Calculated properties

formula & space group & functional & remark & result \\
\hline
Mg$_{2}$GeSiN$_{4}$ & Pc & HSE06 & - & frequency of the most intense Raman mode above 50 cm⁻¹ calculated with HSE06 617 cm^-1; Raman scattering efficiency of the strongest peak above 50 cm⁻¹ (HSE06) 46.3 10⁻⁹ per cm and steradian; HSE06-calculated total Raman efficiency S$_{tot}$ for shifts above 50 cm⁻¹ without LO lines 171.7 10⁻⁹ per cm and steradian; strongest-peak-to-total Raman area ratio A$_{peak}$/A$_{total}$ (HSE06) 27 %; HSE06 maximum zone-center phonon frequency without the non-analytical term correction 907 cm^-1 \\
SrSeO$_{3}$ & Pnma & HSE06+D3 & with a line 99% as strong at 849 cm⁻¹ & frequency of the most intense Raman mode above 50 cm⁻¹ calculated with HSE06 780 cm^-1 \\